low quartz (silicon dioxide), Mg_Si–Mg_Si pair / HSE06 (remark: Mg_Si–Mg_Si(-3) may not be converged; Mg_Si–Mg_Si can rearrange into a lower defect) / transition level above valence band (-2/-3): 4.79 eV / transition level below conduction band (-2/-3): 2.99 eV
Li3TlTiS4 [P-43m], Pb_Tl center / r2SCAN+rVV10 with HSE06 band edges (remark: further charges may be stable) / zero phonon line (hole capture at charge 0): 2.66 eV / relaxation energy (hole capture at charge 0): 0.71 eV / mean phonon energy (hole capture at charge 0): 23 meV / classical barrier to nonradiative capture (hole capture at charge 0): 1.36 eV / emission peak if radiative (hole capture at charge 0): 1.96 eV / emission width at 300 K (hole capture at charge 0): 0.46 eV
(11-20)-oriented Cd5SeS4 surface [R3m], terminated by Cd5SeS4 over Cd5SeS4, from the bulk band edges / HSE06 / electron affinity: 4.60 eV
BaAgScS3 [Pnma], F_S center, site 4c at 0.41 0.25 0.07, in the growth that favours it most / r2SCAN with HSE06 band edges / formation energy with Fermi level in mid gap: 1.36 eV